Simulation summary

r2SCAN + dilute-defect thermodynamics predicts that Al on Re's site in Al6Re (Cmcm) (remark: not checked against measurements) has an effective defect formation energy E_f,eff from the local Arrhenius slope of concentration at 300 °C, stoichiometric compound of 1.25 eV, an apparent defect formation energy at 300 °C, 0.2 at.% excess Al of 0.00 eV and an apparent defect formation energy at 300 °C, 0.2 at.% excess Re of 3.19 eV.

PBEsol + dilute-defect thermodynamics predicts that the V_{Sc} defect in ScAl (Pm-3m) (remark: the same calculation in r2SCAN missed its lab check on diffusion in compounds) has an effective defect formation energy E_f,eff from the local Arrhenius slope of concentration at 300 °C, stoichiometric compound of 0.78 eV, an apparent defect formation energy at 300 °C, 0.2 at.% excess Al of 0.28 eV and an apparent defect formation energy at 300 °C, 0.2 at.% excess Sc of 1.25 eV.